Simulation summary

formula & functional & interface distance d_int [Å] \\
\hline
W (110) on top of wurtzite-type AlN (112̄0) & r2SCAN+rVV10 & 2.03 \\
Rh(111) on Li2O(111) (antifluorite structure) & r2SCAN+rVV10 & 2.43 \\
Co (0001) on top of scheelite-type BaWO₄ (001) & r2SCAN+rVV10 & 1.55 \\
Bi(0001) on MgCO3(10−14) (calcite structure) & r2SCAN+rVV10 & 2.80 \\
Pb(111) on Nb2O5(100) (B-type pentoxide structure) & r2SCAN+rVV10 & 2.68 \\
Au (001) on top of B-type pentoxide-type Ta₂O₅ (111) & r2SCAN+rVV10 & 1.93 \\
Rh(111) on CoSi(001) (FeSi structure) & r2SCAN+rVV10 & 1.85 \\
Sn (100) on top of orthorhombic perovskite-type LaInO₃ (010) & r2SCAN+rVV10 & 1.94 \\
Al₃Sc (111) on top of olivine-type BeAl₂O₄ (100) & r2SCAN+rVV10 & 1.86 \\
Cu (001) on top of orthorhombic perovskite-type SrHfO₃ (001) & r2SCAN+rVV10 & 1.66 \\
Pt(001) on SrO(001) (rock salt structure) & r2SCAN+rVV10 & 2.48 \\
TiN (001) on top of valentinite-type Sb₂O₃ (100) & r2SCAN+rVV10 & 2.84 \\
Pd (001) on top of rutile-type SnO₂ (101) & r2SCAN+rVV10 & 1.66 \\
Ti (0001) on top of Al-terminated 211 MAX-type V₂AlC (0001) & r2SCAN+rVV10 & 2.29 \\
NiAl (110) on top of rhombohedral perovskite-type LaAlO₃ (101̄4) & r2SCAN+rVV10 & 2.10 \\
Cr (110) on top of Ga₂O₃ (112̄0) (corundum type) & r2SCAN+rVV10 & 1.09 \\